Simulation summary

1. bare Cu(111), reaction HfCp(NMe2)3 → C11H22HfN3* + H* (by C-H scission; HfCp(NMe2)3 = (cyclopentadienyl)tris(dimethylamido)hafnium) at a full inhibitor layer of hexanethiol (bound by HexSH → C6H13S* + ½ H2; 6.1 per nm²), less one molecule per cell,, 1.48 nm² cell, gas at 10 Pa: transition-state theory on r2SCAN+rVV10 (remark: not checked against measurements; a lower path may exist; a surface atom is drawn up, over an unknown barrier; from a constrained structure, not a true saddle; the final products' energy is unknown; with estimated vibrations) base-10 logarithm of the per-site net rate in s⁻¹ at 150 °C, assuming no competing reactions -46.8, base-10 logarithm of the per-site net rate in s⁻¹ at 250 °C, assuming no competing reactions -38.3, base-10 logarithm of the per-site net rate in s⁻¹ at 350 °C, assuming no competing reactions -32.6
2. amorphous TiO2 surface bearing 4.1 OH groups per nm², reaction [C2H5O]* + Hf(NMe2)4 → NMe2* + [C2H5O]Hf(NMe2)3 (Hf(NMe2)4 = tetrakis(dimethylamido)hafnium) at a full inhibitor layer of ethanol (bound by EtOH + OH* → C2H5O* + H2O; 4.1 per nm²), less one molecule per cell,, supercell area 1.46 nm², p_gas = 10 Pa: transition-state theory on optB88-vdW//r2SCAN+rVV10 (remark: not checked against measurements; a higher saddle may lie on the way; in the adsorbed product the ligand only bridges to the surface; no saddle was found; one patch of a glass that a learned potential made; the products lie above the transition state; with estimated vibrations) base-10 logarithm of the per-site net rate in s⁻¹ at 150 °C, assuming no competing reactions 0.6, base-10 logarithm of the per-site net rate in s⁻¹ at 250 °C, assuming no competing reactions 3.0, base-10 logarithm of the per-site net rate in s⁻¹ at 350 °C, assuming no competing reactions 3.0